First-principles data

compound	case	functional	remark	⁶⁷Zn Fermi contact coupling constant [MHz]	smallest-magnitude ⁶⁷Zn A-tensor principal component [MHz]	intermediate-magnitude principal value of the ⁶⁷Zn hyperfine tensor [MHz]	largest-magnitude principal value of the ⁶⁷Zn hyperfine tensor [MHz]
amorphous In-Ga-Zn oxide (In:Ga:Zn = 1:3:2)	Zn atom (neighbours O at 1.88, 1.94, 1.95 and 2.36 Å; nearest metal Ga at 2.96 Å; 4.4 Å from the defect) at an O vacancy (charge +1; the missing O was bonded to 3 Ga; nearest metals Ga at 1.9 Å, Ga at 1.9 Å, Ga at 2.1 Å, Ga at 3.5 Å and Ga at 3.6 Å)	r2SCAN meta-GGA	not checked against measurements; a learned potential made the glass; the isotropic part lacks core polarization; this form is never the stable one in HSE06	19.5	18.5	19.4	20.6
amorphous InGaZnO4 of low density (5.24 g/cm³)	Zn atom (neighbours O at 1.89, 1.92, 2.00 and 2.01 Å; nearest metal Ga at 2.73 Å; 2.33 Å from the defect) at interstitial H (charge 0; as H on metal; nearest metals Zn at 1.7 Å, Zn at 2.3 Å, Zn at 2.9 Å, Ga at 3.1 Å and In at 3.4 Å)	HSE06 on r2SCAN geometries	a learned potential made the glass; the isotropic part lacks core polarization; this form is never the stable one in HSE06	-13.7	-12.9	-13.4	-14.8
amorphous In-Ga-Zn oxide (In:Ga:Zn = 1:3:6)	Zn atom (neighbours O at 1.95, 2.00, 2.05 and 2.29 Å; nearest metal Ga at 2.75 Å; 1.85 Å from the defect) at an O vacancy (charge +1; the missing O was bonded to 1 Ga and 3 Zn; nearest metals Ga at 1.8 Å, Zn at 1.9 Å, Zn at 2.1 Å, Zn at 2.6 Å and Ga at 3.1 Å)	HSE06 on r2SCAN geometries	not checked against measurements; a learned potential made the glass; the isotropic part lacks core polarization; this form is never the stable one in HSE06	232	223	225	248
non-crystalline Ga-Zn oxide of metal composition Ga:Zn = 1:2	Zn atom (neighbours O at 1.94, 2.01, 2.03 and 2.08 Å; H at 1.73 Å; nearest metal Ga at 2.72 Å; 1.73 Å from the defect) at interstitial H (charge 0; as H on metal; nearest metals Zn at 1.7 Å, Zn at 1.9 Å, Zn at 2.9 Å, Zn at 3.0 Å and Ga at 3.1 Å)	LAK on r2SCAN geometries	a learned potential made the glass; the isotropic part lacks core polarization; this form is never the stable one in HSE06	-51.3	-38.9	-42.2	-72.8